| crystal | system | method | remark | number of contacts from film O to electrode Pt, normalized by interface area [per nm²] | shortest contact distance between film O and electrode Pt atoms [angstrom] | average contact length d_avg from oxygen in the film to platinum in the electrode [angstrom] | number of contacts from film Hf to electrode Pt, normalized by interface area [per nm²] | shortest contact distance between film Hf and electrode Pt atoms [angstrom] | average contact length d_avg from hafnium in the film to platinum in the electrode [angstrom] |
|---|---|---|---|---|---|---|---|---|---|
| Pca2_1 Hf0.5Zr0.5O2(111) ferroelectric capacitor with Pt(111) electrodes under short-circuit boundary conditions | 6 cation planes thick, ordered alloy, fcc Pt strained to fit the film, abrupt single-domain model, polarization counted from cubic fluorite, with Nb in place of all the outermost cations and 1/2 O added for each outermost cation at its top interface, polarized toward the top interface, at the interface that the polarization points away from | r²SCAN+rVV10 | not checked against measurements; an electrode reconstructed; the film became distorted at an interface | 6.6 | 2.01 | 2.12 | 13.3 | 3.05 | 3.45 |